Computed values

- aqueous [Ge(C4H4O6)(OH)3(H2O)]⁻, distorted octahedral, singlet, ligand bound by 1 alcohol O and 1 carboxyl O, protonated at alcohol O and carboxyl O; ligand, in any protonation state: L-tartrate: B3LYP-D4/C-PCM with no outer waters bond length from Ge to the ligand's alcohol O 1.865 Å, Ge-O(carboxy) bond length 1.994 Å, minimum germanium–oxygen bond length to an OH ligand 1.820 Å, longest Ge–OH bond length 1.855 Å, distance between germanium and the coordinated water oxygen 2.416 Å